First-principles data

## 2H ε-GaSe, Ir_{Ga} center (site 1 of 2), 1 in 16
LDA results
remark: doubtful
net spin moment of the cell: 0.208 μB
largest spin moment on one atom: 0.111 μB

## ZrTiCo2Ni2Zn2 (P-4m2)
r²SCAN results
volume: 12.8 Å³ per atom